Calculated properties

HSE06 ΔSCF on r2SCAN geometries predicts that the complex formed by boron-site magnesium and a nitrogen-site vacancy in zincblende boron nitride (charge -2, atom: Mg with 3 N at 1.90 Å and 3 B at 2.03 to 2.32 Å, part of the defect) (remark: such values missed their lab check, which had only other elements; the ground state's spin is unsure; the frozen core may make Mg's shifts 10 to 20% too large) has a Mg 2p binding energy minus that of magnesium substituting for boron in charge state -1 of 0.31 eV.